DFT results

| compound | symmetry | system | theory | remark | result |
|---|---|---|---|---|---|
| GaN (gallium(III) nitride) | - | Mn–Si complex (Mn_{Ga}–Si_{Ga}), charge 0, spin 5/2, about Cs symmetry, nucleus: N with 3 Ga at 1.90 to 1.91 Å and 1 Mn at 2.07 Å, 2.07 Å from the atom with the most spin, mean of 2 alike | DFT-HSE06 | - | ¹⁴N Fermi contact hyperfine constant 1.20 MHz; dipolar hyperfine coupling T of ¹⁴N (A∥ = A_iso + 2T) 0.34 MHz; ¹⁴N nuclear quadrupole coupling constant -1.54 MHz; η_EFG 0.16; Voronoi atomic spin population ρ 0.065 electrons; spin-up minus spin-down s occupation in the atom's PAW sphere 0.002 electrons |
| AlN (aluminum nitride) | - | B–vacancy complex (B_{Al}–Vac_{N}), charge 0, spin 1/2, about Cs symmetry, nucleus: N with 1 B at 1.62 Å and 3 Al at 1.91 to 1.94 Å, 1.62 Å from the atom with the most spin, mean of 2 alike | DFT-HSE06 | - | ¹⁴N Fermi contact hyperfine constant 9.22 MHz; dipolar hyperfine coupling T of ¹⁴N (A∥ = A_iso + 2T) 1.68 MHz; ¹⁴N nuclear quadrupole coupling constant 1.41 MHz; η_EFG 0.25; Voronoi atomic spin population ρ 0.035 electrons; spin-up minus spin-down s occupation in the atom's PAW sphere 0.003 electrons |
| hexagonal boron nitride | - | B–Be complex (B_{N}–Be_{B}), at the measured lattice, charge 0, spin 1/2, about Cs symmetry, nucleus: N with 3 B at 1.41 to 1.46 Å, 2.66 Å from the atom with the most spin, mean of 2 alike | r²SCAN on HSE06 geometries | in a test radical the isotropic part was over 25% off the all-electron value | ¹⁴N Fermi contact hyperfine constant 1.83 MHz; dipolar hyperfine coupling T of ¹⁴N (A∥ = A_iso + 2T) 1.71 MHz |
| β-silicon nitride | P63/m, No. 176 | Ag substituting for Si, charge -2, spin 1/2, about Cs symmetry, nucleus: N with 2 Si at 1.65 Å and 1 Ag at 2.05 Å, 2.05 Å from the atom with the most spin | DFT-HSE06 | - | ¹⁴N Fermi contact hyperfine constant 19.9 MHz; dipolar hyperfine coupling T of ¹⁴N (A∥ = A_iso + 2T) 4.83 MHz; ¹⁴N nuclear quadrupole coupling constant -1.93 MHz; η_EFG 0.00; Voronoi atomic spin population ρ 0.096 electrons; spin-up minus spin-down s occupation in the atom's PAW sphere 0.008 electrons |